Computed values

r2SCAN+rVV10 predicts that cubic RbPbBr3 (Pm-3m) has a m$_h$* along the heaviest direction of 0.17 m0, an energy separation to the next band at the valence band maximum of 1.87 eV, a smallest vertical gap to the next band up among states near the conduction band edge of 0.00 eV and a minimum splitting between the top two valence bands near the VBM of 1.77 eV.